Calculations on Zr2VNi (space group P4/mmm) with r2SCAN meta-GGA yield an ε2 at 0.5 eV excluding the intraband (Drude) term of 91, an ε2 at 0.75 eV excluding the intraband (Drude) term of 49, an ε2 at 1 eV excluding the intraband (Drude) term of 28, an ε2 at 1.25 eV excluding the intraband (Drude) term of 26, an ε2 at 1.5 eV excluding the intraband (Drude) term of 29 and an ε2 at 2 eV excluding the intraband (Drude) term of 22.
Calculations on orthorhombic intermetallic NbW5 (space group Cmmm, orthorhombic) with r2SCAN meta-GGA yield an ε2 at 0.5 eV excluding the intraband (Drude) term of 24, an ε2 at 0.75 eV excluding the intraband (Drude) term of 22, an ε2 at 1 eV excluding the intraband (Drude) term of 31, an ε2 at 1.25 eV excluding the intraband (Drude) term of 33, an ε2 at 1.5 eV excluding the intraband (Drude) term of 30 and an ε2 at 2 eV excluding the intraband (Drude) term of 24.
With r2SCAN meta-GGA, we obtain for orthorhombic intermetallic SrPdIn (space group Pbcm, orthorhombic) an ε2 at 3 eV excluding the intraband (Drude) term of 5.5 and an ε2 at 5 eV excluding the intraband (Drude) term of 4.2.
Calculations on tetragonal lanthanum cobalt gold carbide La2CoAuC (space group P4/mmm, tetragonal) with r2SCAN meta-GGA yield an ε2 at 3 eV excluding the intraband (Drude) term of 7.3 and an ε2 at 5 eV excluding the intraband (Drude) term of 6.7.